Simulation summary

Formula & System & Functional & Remark & Result \\
\hline
amorphous InGaZnO$_{4}$ & Zn atom (neighbours O at 1.90, 1.96 and 2.10 Å; H at 1.72 Å; nearest metal Zn at 2.94 Å; 1.72 Å from the defect) at an O vacancy holding one H (charge -1; as H on metal; the missing O was bonded to 3 In and 1 Zn; nearest metals In at 2.1 Å, Zn at 2.3 Å, In at 2.5 Å, In at 2.8 Å and Ga at 3.0 Å) & r²SCAN ΔSCF & not checked against measurements; a learned potential made the glass; it may ionize in a larger cell; metals trap two of the electrons, and in HSE06 such forms are almost never as stable as charge +1; includes a lasting rearrangement of the glass; without the cell's charged background, about 0.2 eV higher per unit of positive charge & ΔBE(Zn 2p) relative to the Zn mean in the defect-free film 0.25 eV \\
amorphous In-Ga-Zn-O (In:Ga:Zn = 4:2:3) & Zn atom (neighbours O at 1.91, 1.96, 1.99 and 2.02 Å; nearest metal Zn at 3.07 Å; 2.67 Å from the defect) at interstitial H (charge +1; as a hydroxyl; nearest metals Zn at 2.5 Å, Zn at 2.7 Å, Zn at 2.8 Å, In at 2.9 Å and Ga at 3.6 Å) & r²SCAN ΔSCF & not checked against measurements; a learned potential made the glass; without the cell's charged background, about 0.2 eV higher per unit of positive charge & ΔBE(Zn 2p) relative to the Zn mean in the defect-free film 0.41 eV \\
amorphous In-Ga-Zn-O (In:Ga:Zn = 2:1:1) & Zn atom (neighbours O at 1.91, 1.91 and 1.98 Å; H at 1.74 Å; nearest metal Zn at 3.03 Å; 1.74 Å from the defect) at an O vacancy holding one H (charge +1; as H on metal; the missing O was bonded to 3 In and 1 Zn; nearest metals Zn at 1.9 Å, In at 2.1 Å, In at 2.5 Å, In at 2.6 Å and Zn at 3.5 Å) & HSE06 ΔSCF on r²SCAN geometries & not checked against measurements; a learned potential made the glass; without the cell's charged background, about 0.2 eV higher per unit of positive charge & ΔBE(Zn 2p) relative to the Zn mean in the defect-free film 0.26 eV \\
amorphous In-Ga-Zn-O (In:Ga:Zn = 2:1:2) & random atom, pristine & HSE06 ΔSCF on r²SCAN geometries & not checked against measurements; a learned potential made the glass & Zn 2p BE shift vs. the defect-free film's Zn mean (lowest of 8 sites) -0.22 eV; maximum ΔE$_{B}$(Zn 2p) over 8 sites, referenced to the mean for Zn in the defect-free film 0.40 eV; 1σ spread of the Zn 2p core-level binding-energy shift over 8 sites 0.21 eV; mean shift in Zn 2p core-electron binding energy (ΔCEBE) across the 5 sites whose first coordination shell is 4 O, measured from the Zn average in the defect-free film 0.02 eV; mean shift in Zn 2p core-electron binding energy (ΔCEBE) across the 3 sites whose first coordination shell is 5 O, measured from the Zn average in the defect-free film 0.03 eV \\